crystal  space group  case  method  remark  defect formation enthalpy ΔH<sub>f</sub> [eV]
In3GaAs2Sb2  Pm  neutral In interstitial, 32-atom cell, from the pure elements  DFT (PBEsol)  -  1.08
ordered W<sub>0.5</sub>Mo<sub>0.5</sub>Se<sub>2</sub>  P-6m2  neutral V<sub>Mo</sub>, 24-atom supercell, elemental reference states  MS2  doubtful: it includes the strain energy of another functional's geometry  5.49
CaHfAg2Sn4  P4/mmm  neutral Ag vacancy (next to 4 Ca and 8 Sn), 32-atom cell, from the pure elements  DFT (PBEsol)  -  0.30
MgO<sub>3</sub>Zn<sub>2</sub>  P3m1  neutral V<sub>O</sub> (site 5 of 6), 36-atom supercell, elemental reference states  DFT-LDA  doubtful: it includes the strain energy of another functional's geometry  5.22
LiNaO<sub>6</sub>Ta<sub>2</sub>  R3  neutral V<sub>Li</sub>, 40-atom supercell, elemental reference states  DFT (PBE)  -  4.66
GeSi<sub>2</sub>  C2/m  neutral Si<sub>Ge</sub>, supercell size: 36 atoms, chemical potential limit: Ge-rich  RPBE  doubtful: it includes the strain energy of another functional's geometry  -0.11
β-germanium(IV) nitride  -  neutral V<sub>N</sub> (site 2 of 2), supercell size: 28 atoms, chemical potential limit: N-rich  PBE+D3  doubtful: it includes the strain energy of another functional's geometry  2.52
ordered Cd<sub>0.2</sub>Hg<sub>0.8</sub>S  I-4m2  neutral Cd<sub>i</sub>, 30-atom supercell, elemental reference states  r2SCAN meta-GGA  doubtful: it includes the strain energy of another functional's geometry  1.85
ordered WS<sub>0.5</sub>Se<sub>1.5</sub>  P3m1  neutral O<sub>i</sub>, 24-atom supercell, elemental reference states  DFT (PBE)  doubtful: it includes the strain energy of another functional's geometry  0.23
ordered WS<sub>1.5</sub>Se<sub>0.5</sub>  R3m  neutral V<sub>W</sub> (next to 3 S and 3 Se), 24-atom supercell, elemental reference states  optB88-vdW  doubtful: it includes the strain energy of another functional's geometry  4.71
MoSeTe<sub>3</sub>W  P3m1  neutral Se<sub>Mo</sub>, 24-atom supercell, elemental reference states  rev-vdW-DF2  -  4.00
P2-sodium cobalt oxide  P6<sub>3</sub>/mmc  neutral V<sub>Na</sub>, 32-atom supercell, elemental reference states  DFT (PBEsol)  -  1.58